## F diffusion along the Σ3 (111)[1-10] symmetric tilt grain boundary in fcc Ir
RPBE results
remark: the same calculation in r2SCAN missed its lab check
activation energy Q for diffusion parallel to [11̄0], incl. any defect formation: 2.38 eV
activation energy Q for diffusion parallel to [112̄], incl. any defect formation: 2.38 eV
minimum activation energy over directions, referenced to bulk diffusion: -0.43 eV
minimum Qgb plus segregation energy, relative to lattice diffusion: -0.68 eV